First-principles data

At the MS-B86bl level, the Ca_Mg defect (site 2 of 2) in clinopyroxene MgGeO3 [C2/c] (sublattice concentration 1/8) (remark: doubtful: it includes the strain energy of another functional's geometry) shows a substitution energy E_sub of -0.60 eV.
According to PBEsol, SnFe2ScO6 [R3] has a density of electronic states g(E) within roughly 0.4 eV on either side of the Fermi level of 0.676 states/eV per atom, a spin polarization near the Fermi level of 1.70 % and a maximum atom-resolved spin moment of 3.460 μ_B.